DFT results

reaction of Si(OH)$_3$–OSiH$_3$ (model compound for SiO$_2$) with H$_3$PO$_4$ and the H$_3$O⁺ ion that cleaves the Si–O linkage in water, 3 extra explicit H2O, [preassociated etchant] = 1 M, associative mechanism by PBE0-D3(BJ)/SMD//B3LYP-D4 (remark: this method missed its lab check; a lower path may exist) → effective activation Gibbs energy at 25 °C (maximum rise above the lowest preceding minimum, reactants included) 75.3 kJ mol⁻¹, common logarithm of the transition-state theory (TST) rate per bond per second with 1 molar pre-associated etchant at 25 °C -0.4
dissociation of adsorbed NiCl$_2$ into adsorbed NiCl and Cl on CH$_3$-precovered Al/Ni-terminated NiAl(110) (7.5 CH$_3$/nm²), A = 0.94 nm² by harmonic transition-state theory on rev-vdW-DF2 (remark: this method missed its lab check on clean surfaces' barriers; the layer rearranges into a lower form than its reference; an adsorbed state may be short-lived; the layer has a lower arrangement that the search missed; the saddle has no imaginary mode on a rigid slab; the layer rearranges into a higher form than its reference, and a lower one may exist; the barrier may be too low, as DFT didn't follow the whole path) → log10 k$_b$ (s⁻¹ per site, unit coverages) at 300 °C -0.6